PBEsol predicts that LiHTe [Pmc2_1] (+0.75% biaxial strain in the (100) plane) has a computed lowest direct band-gap energy E_dir of 1.878 eV.

MN12-SX gives C7H5Br2NO2 [P-1] (+3% uniaxial strain along [001], other dimensions held) a computed lowest direct band-gap energy E_dir of 3.834 eV.

HSE06+D3 gives YOBr (yttrium oxybromide) [R-3m] a computed lowest direct band-gap energy E_dir of 5.418 eV, a shear modulus (VRH average) of 15.85 GPa, an E_VRH of 41.01 GPa, a stiffness matrix element C11 of 120.9 GPa, a stiffness matrix element C12 of 39.85 GPa and a stiffness matrix element C13 of 8.64 GPa.

revPBE0 gives In6TeSe2S3 [P3m1] (-1% uniaxial strain along [11-20]) (remark: doubtful) a computed lowest direct band-gap energy E_dir of 1.326 eV.

GW (G0W0@HSE06) gives IrAgS2 [P-3m1] a computed lowest direct band-gap energy E_dir of 1.525 eV.

HSE06 gives Pb4GeS2Se3 [R-3m] (-1.5% biaxial strain in the (11-20) plane, other dimensions held) a computed lowest direct band-gap energy E_dir of 0.553 eV, a strain-induced change in total energy of 5.186 meV/atom and an average in-plane stress (tensile positive) of -2.146 GPa.

HSE06 gives In3GaTeS3 [Pm] (+0.5% biaxial strain in the (001) plane) a computed lowest direct band-gap energy E_dir of 2.052 eV.

r2SCAN predicts that WTe2 (tungsten ditelluride) [P-6m2] has a computed lowest direct band-gap energy E_dir of 1.083 eV.